First-principles data

Crystal & Space group & System & Method & Result \\
\hline
Zr$_{2}$Hf$_{2}$S$_{7}$Se & Cm, no. 8 & freestanding sheet, thickness of 2 layers & r2SCAN+D3(BJ) & mean distance to the nearest neighbour 2.550 Å; height between the outermost atoms 9.019 Å; mean spacing of the layers 5.936 Å \\
In$_{3}$PSb$_{2}$ & Cm, no. 8 & (010) face, thickness t = 6.7 Å & r²SCAN & mean distance to the nearest neighbour 2.663 Å; distance between the film's outermost nuclei 5.304 Å; shortest distance between two atoms 2.537 Å \\